Computed values

## NiMnCr$_2$O$_6$ in R3
HSE results
high-frequency dielectric constant ε$_∞$: 6.14
n: 2.48
optical anisotropy Δn: 0.030
reflectance R (hν < E$_g$): 0.180
electronic polarizability: 14.5 Å³ per formula unit

## weberite (Na$_2$MgAlF$_7$), mobile electrons
HSE06+SOC results
Seebeck coefficient S at room temperature and doping concentration 1e+18 cm⁻³: -422 μV K⁻¹
Seebeck coefficient S at room temperature and doping concentration 1e+19 cm⁻³: -230 μV K⁻¹
Seebeck coefficient S at room temperature and doping concentration 1e+20 cm⁻³: -77 μV K⁻¹

## ZnGaAlSe4 in I-4
r²SCAN results
average LO phonon energy: 32 meV

## B2 W$_{0.5}$Mo$_{0.5}$
r²SCAN results
average on-site force constant of W: 253 N/m
average on-site force constant of Mo: 278 N/m

## BaGa$_2$Ge$_2$O$_8$ in P2$_1$/c
r²SCAN results
remark: without LO-TO splitting
top zone-centre optical mode: 884 cm-1

## Cu3GaAl2Se6 in C2
r²SCAN results
ε$_s$: 9.8

## La$_2$InSbO$_7$ in Imma, T = 300 K
r²SCAN results
ω at 50% κ$_{ph}$ accumulation: 56 cm-1
ω at 90% κ$_{ph}$ accumulation: 179 cm-1

## Sc2TeS2 in Immm
r2SCAN+rVV10 results
root-mean-square displacement of Sc along one axis at 0 K: 0.048 Å
root-mean-square displacement of Te along one axis at 0 K: 0.048 Å
root-mean-square displacement of S along one axis at 0 K: 0.051 Å

## ZrCuGa in P6$_3$/mmc
r²SCAN results
remark: has imaginary modes; without LO-TO splitting
top zone-centre optical mode: 252 cm-1

## magnesium thioaluminate in R$\bar{3}$m, holes
r2SCAN+SOC results
maximum power factor divided by relaxation time at room temperature: 10 ×10¹⁰ W/(m K² s)
maximum power factor divided by relaxation time at 600 K: 22 ×10¹⁰ W/(m K² s)
maximum power factor divided by relaxation time at 900 K: 36 ×10¹⁰ W/(m K² s)

## lanthanum disilicate in C2/m
r²SCAN results
Frohlich constant for electrons: 2.85
stabilisation energy of the electron polaron: 187 meV
electron polaron effective mass: 1.3 mₑ
average LO phonon energy: 63 meV

## Ag2ZnSiTe4 in I-42m, electrons
HSE06+SOC results
maximum PF/τ at room temperature with a Seebeck coefficient of at least 100 μV/K in magnitude: 4.4 ×10¹⁰ W/(m K² s)
maximum PF/τ at 600 K with a Seebeck coefficient of at least 100 μV/K in magnitude: 14 ×10¹⁰ W/(m K² s)
maximum PF/τ at 900 K with a Seebeck coefficient of at least 100 μV/K in magnitude: 29 ×10¹⁰ W/(m K² s)

## Tl2CaO4 in Cmcm
r²SCAN results
heat of formation: -1.49 eV atom⁻¹

## Ca2Ge3O8 in C2/m
r²SCAN results
position of the strongest Raman peak: 709 cm-1
area percentage of the strongest Raman peak: 52
Raman scattering efficiency of the most intense mode: 91 ×10⁻⁹ per cm per sr
Raman efficiency (total): 170 ×10⁻⁹ per cm per sr
⟨ε$_∞$⟩: 3.40

## La$_2$AgGaSe$_5$ in Cmc2$_1$, T = 300 K
r2SCAN+rVV10 results
ω at 50% κ$_{ph}$ accumulation: 27 cm-1
ω at 90% κ$_{ph}$ accumulation: 123 cm-1

## Ti$_2$VO$_4$ in Fdd2
r2SCAN+U results
root mean square displacement (RMSD) of O along the crystallographic a axis at 298 K: 0.073 Å
RMS atomic displacement (O, b axis, 298 K): 0.073 Å
r.m.s. amplitude of thermal vibration of O along the c-axis at T = 298 K: 0.067 Å

## Sr$_2$Cu$_2$S$_3$ in C2/m
r²SCAN results
root mean square displacement (RMSD) of S along the crystallographic a axis at 298 K: 0.102 Å
RMS atomic displacement (S, b axis, 298 K): 0.093 Å
r.m.s. amplitude of thermal vibration of S along the c-axis at T = 298 K: 0.104 Å

## Ti4WIr3 in I4/mmm
r²SCAN results
⟨v_F²⟩^(1/2): 0.41 ×10⁶ m/s
ħω_ln: 14 meV
Allen–Dynes root-mean-square phonon frequency ω$_2$: 19 meV
λ⟨(ħω)²⟩: 170 meV²
phonon energy at which the cumulative electron-phonon coupling λ(ω) reaches half its total: 13 meV
ħω_max: 44 meV

## ScSbSe$_3$ in P2$_1$/m
r2SCAN+SOC results
remark: The undoped crystal's own electrons and holes change the coefficient by 10 μV/K or more up to 10¹⁸ per cm³ at 900 K, and the second set's often at heavier doping and lower temperature too. Those values hang on the gap, and on giving electrons and holes the same relaxation time. r2SCAN usually makes a gap too narrow. HSE06 gives these bands a gap of 1.08 eV
electrical conductivity per relaxation time σ/τ of the undoped material in its most conductive direction at 600 K: 0.0042 ×10¹⁸ per Ω m s
electrical conductivity per relaxation time σ/τ of the undoped material in its most conductive direction at 900 K: 0.086 ×10¹⁸ per Ω m s
intrinsic conductivity per relaxation time σ/τ at 600 K along the second most conductive axis: 0.0039 ×10¹⁸ per Ω m s
intrinsic conductivity per relaxation time σ/τ at 900 K along the second most conductive axis: 0.073 ×10¹⁸ per Ω m s
intrinsic conductivity per relaxation time σ/τ at 600 K along the least conductive axis: 0.0018 ×10¹⁸ per Ω m s
intrinsic conductivity per relaxation time σ/τ at 900 K along the least conductive axis: 0.032 ×10¹⁸ per Ω m s

## rucklidgeite (PbBi$_2$Te$_4$), mobile electrons
r2SCAN+SOC results
remark: The undoped crystal's own electrons and holes change the coefficient by 10 μV/K or more up to 10¹⁸ per cm³ at 300 K, up to 10¹⁹ at 600 K and up to 10²⁰ at 900 K, and the second set's often at heavier doping and lower temperature too. Those values, of which some even have their sign reversed, hang on the gap, and on giving electrons and holes the same relaxation time. r2SCAN usually makes a gap too narrow. HSE06 gives these bands a gap of 0.11 eV
Seebeck coefficient S at T = 600 K and doping concentration 1e+18 cm⁻³: 43 μV K⁻¹
Seebeck coefficient S at T = 600 K and doping concentration 1e+19 cm⁻³: -29 μV K⁻¹
Seebeck coefficient S at T = 600 K and doping concentration 1e+20 cm⁻³: -90 μV K⁻¹

## YNiGe$_2$ in Cmcm
r²SCAN results
TCR at room temperature: 0.36 % per K
specific electrical resistance at 77 K: 4.4 micro-ohm cm
8 nm wire resistivity at room temperature along the best of three axes: 37 micro-ohm cm
current-weighted electron mean free path at room temperature: 6.1 nm
Drude relaxation time at room temperature: 8.8 fs
κ$_e$ (Wiedemann–Franz, 300 K): 28 W/mK

## heazlewoodite (nickel subsulfide)
r²SCAN results
Drude plasma frequency: 3.2 eV
⟨v_F²⟩^(1/2): 0.35 ×10⁶ m/s
ħω_ln: 26 meV
Allen–Dynes root-mean-square phonon frequency ω$_2$: 30 meV
λ⟨(ħω)²⟩: 150 meV²
phonon energy at which the cumulative electron-phonon coupling λ(ω) reaches half its total: 27 meV

## CuZnF$_4$ in Cmmm
r²SCAN results
remark: has imaginary modes
minimum phonon frequency (negative if imaginary): -154 cm-1
phonon cutoff frequency: 573 cm-1
highest long-wavelength LO phonon frequency ω$_{LO}$: 564 cm-1

## cobalt(II) iodate in P2$_1$
r²SCAN results
phonon cutoff frequency: 799 cm-1
highest long-wavelength LO phonon frequency ω$_{LO}$: 799 cm-1
arithmetic mean of the phonon frequencies: 334 cm-1
Debye temperature θ$_D$ from the average phonon frequency: 640 K
max. phononic bandgap width: 215 cm-1
zero-point energy: 62.1 meV/atom